[DD-RSH-CAM] cubic Sc2O3 in Ia-3, No. 206, Cr interstitial (Cr_i) (remark: a lower state may be missing; a further charge may be stable; the carriers may be the host's own; a charge may not be stable; this method missed its lab check): maximum stable charge state = 4 e
[DD-RSH-CAM] CuAu-ordered GaAlAs2 in P-4m2, Zn on Ga's site, an ordered alloy (remark: this method missed its lab check): maximum stable charge state = 0.00 e, minimum stable charge q_min = -1 e
[DD-RSH-CAM] ordered Hf0.5Zr0.5O2 in P-1, No. 2, Si dopant on a Zr site (Si_Zr), an ordered alloy (remark: the carriers may be the host's own; a charge may not be stable): maximum stable charge state = 4 e
[r²SCAN with HSE06 band edges] alpha-Al2O3, Au interstitial (Au_i) (remark: a lower state may be missing; the carriers may be the host's own; a charge may not be stable; a further charge may be stable; the guest may have taken a host atom's site): maximum stable charge state = 5 e
[DD-RSH-CAM] Dy2O3 in Ia-3, No. 206, P dopant on an O site (P_O) (remark: a further charge may be stable; this method missed its lab check): maximum stable charge state = 5 e, minimum stable charge q_min = -1 e
[r²SCAN with HSE06 band edges] β-Ga2O3, Si dopant on an O site (Si_O), on the 4i site with 3 Ga neighbours at a mean 1.87 Å (remark: a lower state may be missing; a further charge may be stable): maximum stable charge state = 4 e, minimum stable charge q_min = 0.00 e
[DD-RSH-CAM] rutile GeO2, Si dopant on an O site (Si_O) (remark: a further charge may be stable): maximum stable charge state = 4 e, minimum stable charge q_min = 0.00 e
[DD-RSH-CAM] B-Ta2O5 in C2/c, In on Ta's site (remark: a further charge may be stable): maximum stable charge state = 0.00 e, minimum stable charge q_min = -2 e
[r²SCAN+rVV10 with HSE06 band edges] sphalerite ZnTe, Ta interstitial (Ta_i) (remark: a lower state may be missing): maximum stable charge state = 2 e
[HSE] C in Fd-3m, W on C's site: maximum stable charge state = 2 e, minimum stable charge q_min = -1 e
[HSE] substitutional Cd on the W site in freestanding 2H-WSe2 monolayer: highest stable charge state = 1 e, most negative thermodynamically stable charge = -1 e
[r²SCAN with HSE06 band edges] ScAl7N8 in Cm, La on Al's site, an ordered alloy, on the 2a site with 4 N neighbours at a mean 1.91 Å: maximum stable charge state = 1 e